HSE06 run on OsRhPtNi (Pmmm) finished: electronic DOS in a window of about ±0.2 eV centered on the Fermi energy = 0.770 states/eV per atom, average band velocity magnitude at EF = 6.037 10⁵ m/s
OFR2 run on rutile VO2 (P42/mnm), +1.2% uniaxial strain along [110] finished: electronic DOS in a window of about ±0.2 eV centered on the Fermi energy = 0.480 states/eV per atom, spin polarisation in the vicinity of the Fermi level = 99.86 %, highest spin moment of any atom = 1.090 μ_B
r²SCAN run on orthorhombic Ba2Ca2LiZn (No. 38) finished: electronic DOS in a window of about ±0.2 eV centered on the Fermi energy = 0.937 states/eV per atom
HSE06 run on Fe2Pd (P-3m1), on the lattice of Fe2Ni finished: electronic DOS in a window of about ±0.2 eV centered on the Fermi energy = 0.373 states/eV per atom, spin polarisation in the vicinity of the Fermi level = -30.36 %, highest spin moment of any atom = 3.333 μ_B
vdW-DF run on trigonal Ti3CoIr2Si3 (No. 156), at the lattice parameters of Ti3CoNi2Si3 finished: electronic DOS in a window of about ±0.2 eV centered on the Fermi energy = 0.756 states/eV per atom
r2SCAN+SOC run on trigonal WMo5N3 (No. 156) finished: electronic DOS in a window of about ±0.2 eV centered on the Fermi energy = 0.523 states/eV per atom
PBEsol run on orthorhombic Mn2BiSb3 (No. 42), at the lattice parameters of Ti2BiSb3 finished: electronic DOS in a window of about ±0.2 eV centered on the Fermi energy = 0.573 states/eV per atom, spin polarisation in the vicinity of the Fermi level = -1.42 %, highest spin moment of any atom = 3.113 μ_B
LDA run on rhombohedral Y2FeCo3 (No. 166) finished: electronic DOS in a window of about ±0.2 eV centered on the Fermi energy = 1.260 states/eV per atom, spin polarisation in the vicinity of the Fermi level = -20.65 %, highest spin moment of any atom = 1.958 μ_B
LDA run on tetragonal Ni2CuGa (No. 123) finished: electronic DOS in a window of about ±0.2 eV centered on the Fermi energy = 0.280 states/eV per atom
LDA run on orthorhombic TiNb3C4 (No. 25) finished: electronic DOS in a window of about ±0.2 eV centered on the Fermi energy = 0.469 states/eV per atom
MS1 run on cubic IrSn2 (No. 225) finished: electronic DOS in a window of about ±0.2 eV centered on the Fermi energy = 0.411 states/eV per atom, average band velocity magnitude at EF = 7.905 10⁵ m/s
LAK run on hexagonal SrAuAs (No. 187), +1.6% (0001) biaxial strain finished: electronic DOS in a window of about ±0.2 eV centered on the Fermi energy = 0.031 states/eV per atom
WC run on cubic Sc4TiTe3 (No. 221) finished: electronic DOS in a window of about ±0.2 eV centered on the Fermi energy = 1.330 states/eV per atom, spin polarisation in the vicinity of the Fermi level = -4.71 %
HISS run on orthorhombic MgCrMn2B4 (No. 47) finished: electronic DOS in a window of about ±0.2 eV centered on the Fermi energy = 0.188 states/eV per atom
WC run on Ta3Pd2 (I4/mmm), +3% biaxial strain in the (100) plane finished: electronic DOS in a window of about ±0.2 eV centered on the Fermi energy = 0.720 states/eV per atom
r²SCAN run on orthorhombic LaPd4Ga (No. 65) finished: electronic DOS in a window of about ±0.2 eV centered on the Fermi energy = 0.300 states/eV per atom, GH = 44.29 GPa, E_Hill = 119.7 GPa, Poisson's ratio from the Hill-averaged bulk and shear moduli = 0.351, polycrystalline P-wave velocity = 4.467 km s⁻¹, polycrystalline transverse sound velocity = 2.142 km s⁻¹